| formula | space group | system | functional | remark | result |
|---|---|---|---|---|---|
| O-site N near the a-SiO<sub>2</sub>/a-InGaZnO<sub>4</sub> interface | - | 1.3 Å from interface 1 on the amorphous InGaZnO<sub>4</sub> side | TASK | one site in one model; includes a wider rearrangement of the stack; an unsure charge correction; its depth differs with its charge; the same calculation in HSE06 missed its lab check | transition level above valence band of amorphous InGaZnO4 (+3/+2) 1.45 eV |
| cyclo[CH(O)CHCH<sub>2</sub>CH<sub>2</sub>CHCH]* + O* → cyclo[CH(O)CHCHCH<sub>2</sub>CHCH]* + OH* on Rh(100) | - | - | rev-vdW-DF2 | - | C-H distance in the transition state (breaking bond) 1.33 Å; H-O distance in the transition state (forming bond) 1.21 Å; magnitude of the transition state's imaginary frequency (rigid slab) 1259 cm-1; net Bader charge on the adsorbate in the transition state -1.07 e; zero-point correction to the forward barrier -0.18 eV |
| Ce(C<sub>4</sub>H<sub>4</sub>O<sub>5</sub>)(H<sub>2</sub>O)<sub>6</sub>⁺ (aq) | - | tricapped trigonal prismatic, doublet, ligand bound by 1 alcohol OH and 2 carboxyl O, protonated at coordinated alcohol O; ligand, in any protonation state: L-malate | B3LYP-D4/C-PCM with no outer waters | - | highest harmonic wavenumber 3838 cm-1 |
| rupture of the silicon–carbon bond of the low-k organosilicate model compound Si(OH)F<sub>2</sub>-CH<sub>3</sub> by H<sub>3</sub>PO<sub>4</sub> in an aqueous medium | - | microsolvated by 3 extra waters, 1 mol/L etchant, associative route | ωB97M-V/C-PCM//B3LYP-D4 | this method missed its lab check; the change with temperature is unreliable | log10 of the Eyring rate per bond in s⁻¹ (80 °C, 1 mol/L of etchant) -14.0; log10 of the Eyring rate per bond in s⁻¹ (160 °C, 1 mol/L of etchant) -11.1 |
| hydroxyl-terminated hexagonal La<sub>2</sub>O<sub>3</sub>(0001) with a surface OH density of 10.0 nm⁻² | - | O atom (bonded to Mo, and to La of the surface) of intact adsorbed MoO2Cl2, surface coverage 0.83 nm⁻² | HSE06 ΔSCF on r²SCAN+rVV10 geometries | its lab check passed, but had no case like this; one of several forms of this termination; the surface is metastable, as it has a lower form; partly dissociated, with a bond stretched by over 18%; a bond of the surface opens; a little less sure, as it converged slowly | core-level O 1s binding energy (from the vacuum level of the adsorbate-free surface, calibrated to one measured line) 534.23 eV |
| Sc/W co-doped orthorhombic Pbcn HfO<sub>2</sub> with 6.25% Sc and 3.12% W on the cation sites | - | zero external stress, random alloy modelled by one Hf<sub>29</sub>Sc<sub>2</sub>WO<sub>64</sub> SQS | r²SCAN+rVV10 | not checked against measurements | energy relative to the polar Pca21 phase 53.4 meV per formula unit |
| otherwise unpassivated AlN(10-10) surface | - | reaction H2O(g) + Cl* → OH* + HCl(g) (exchange with a surface group; the molecule's H atom bonds to the surface group's Cl atom, and the rest of the molecule stays on the surface) at a surface Al atom, H on an adjacent N, 1.23 nm² surface cell | HSE06-D3(BJ)//r²SCAN+rVV10 | not checked against measurements; a barrierless path may exist; the saddle may be that of another motion | activation barrier (from the adsorbed state) 0.33 eV; transition-state energy (relative to the separated reactants) 0.38 eV; reverse barrier (from the adsorbed products) 0.41 eV; overall barrier (largest rise from any state to a later one, desorption included) 0.83 eV |
| gaseous Ru(cod)(CO)3 | - | cod: 1,5-cyclooctadiene | ωB97X-D3(BJ) | - | dipole moment 3.05 D |
| (101) surface of α-cristobalite SiO<sub>2</sub> with a single-silanol density of 4.9 nm⁻² | - | surface O atom (bonded to H and Si, and to Ga of the adsorbate; donating an H bond to O; 0.1 Å below the adsorbate-free surface's top heavy atom) beside the adsorbed product of the step O-GaEt2* + NH3 → O-GaEt(NH2)* + C2H6 (earlier: GaEt3 binds at O-H and loses Et as C2H6), surface coverage 0.61 nm⁻² | PBEsol ΔSCF on r²SCAN+rVV10 geometries | its lab check passed, but had no case like this; the product may have lower forms | core-level O 1s binding energy (from the vacuum level of the adsorbate-free surface, calibrated to one measured line) 539.20 eV; core-level O 1s binding-energy shift (relative to the substrate's own line) 1.26 eV |
| second intermediate in the aqueous cleavage of the Si-C bond of Si(OH)3-CH3 (a cluster model of a low-k organosilicate) by acid hydrolysis with H3O⁺ | - | 1 further explicit water, etchant at 1 mol/L, dissociative path; at this point: with the bond broken and nothing in its place | B3LYP-D4/C-PCM | - | Si-C distance (bond to the leaving group) 3.043 Å |
| Si<sub>2</sub>N<sub>2</sub>O | Cmc2<sub>1</sub>, #36 | diffusion of interstitial palladium, path: the lowest for long-range travel along one line, charge 0 | r2SCAN | not checked against measurements | migration barrier at a hydrostatic volume change of -1.5% 0.501 eV; migration barrier at a hydrostatic volume change of +1.5% 0.387 eV; migration barrier at -2% biaxial strain in the (001) plane 0.685 eV; migration barrier at +2% biaxial strain in the (001) plane 0.279 eV; migration barrier at -1% strain under uniaxial stress along [100] 0.461 eV; migration barrier at +1% strain under uniaxial stress along [100] 0.424 eV |
| CdTe (F-43m) with Na replacing 6.25% of the Cd atoms (9.0×10²⁰ cm⁻³) | - | without spin-orbit coupling, r2SCAN+rVV10 cell size and shape kept as before doping, periodically spaced neutral dopants | HSE06 on r²SCAN geometries | not checked against measurements | Fermi level below the valence band edge 0.188 eV; Fermi level below the conduction band edge 1.842 eV |
| the aqueous cleavage of the Si-O bond of SiF3-OZr(OH)3 (a cluster model of a silicate of Zr) by acid hydrolysis with H3O⁺ | - | 3 further explicit waters, etchant at 1 mol/L, associative path | ωB97M-V/SMD//B3LYP-D4 | this method missed its lab check; the metal has fewer neighbors than in many solids, so may react far more easily than its film; the metal may hold too few waters; forms with a further bridge, which can be much lower, were left out | Gibbs energy barrier at 25 °C (largest rise from the reactants or any minimum reached first) 57.0 kJ/mol; log10 of the Eyring rate per bond in s⁻¹ (25 °C, 1 mol/L of etchant) 2.8 |
| subsurface interstitial H under the ferromagnetic Ni(111) surface | - | 5 H adatoms per cell (10.5 nm⁻²), the most weakly bound one moved to its preferred subsurface site no deeper than 2.15 Å while the rest remain adsorbed | rev-vdW-DF2 | - | largest displacement of a host atom (in the cell, from all its H atoms together) 0.09 Å; strain energy of the host lattice (in the cell, from all its H atoms together) 0.15 eV |
| 2H-WS<sub>2</sub> (P63/mmc) substitutionally doped with ruthenium to 7.7×10²⁰ cm⁻³ (4.17% of the tungsten sites) | - | bulk layered crystal, periodic array of neutral dopants, at the undoped r2SCAN+rVV10 lattice, site symmetry mm2 | r²SCAN+rVV10 | not checked against measurements; another form is close in energy, and other methods may prefer it | lattice strain along c if the cell were freed -0.113 %; lattice strain perpendicular to c if the cell were freed 0.089 %; linear lattice strain per dopant density 0.28 Å³; calculated change in the band gap from the dopants' lattice strain alone -0.007 eV |
| baddeleyite (ZrO<sub>2</sub>) | - | scandium dopant on a zirconium site complexed with a carbon dopant on an oxygen site, charge 0, spin 1/2, on the O site with 3 Zr at a mean 2.09 Å, about C1 symmetry, nucleus: Zr with 6 O at 2.04 to 2.34 Å and 1 C at 2.41 Å, 2.41 Å from the atom with the most spin | r²SCAN on HSE06 geometries | this charge is never the stable one | quadrupole coupling eQVzz/h of ⁹¹Zr -29.9 MHz; net spin on the atom (in its Voronoi cell) 0.040 electrons |